Task: estimate the r²SCAN result for CaPd5In7 [No. 44].
Answer: energy width ΔE of the hyperbolic window 0.00 eV and mean imaginary part of the interband dielectric function from 800 to 2500 nm 53

Q: What does r²SCAN+rVV10 give for Cs4CePm3S8 [R-3m]?
A: The local magnetic moment on Ce excluding the Pm 4f moments is 0.99 Bohr magnetons.

Task: estimate the r²SCAN + SOC result for C7H8O3 [No. 2].
Answer: Eg (r2SCAN+SOC) 3.31 eV

Task: estimate the r²SCAN result for YCo3Sn2 [No. 191].
Answer: real dielectric function ε1(633 nm) 1.2 and imaginary part of the dielectric function at 633 nm 18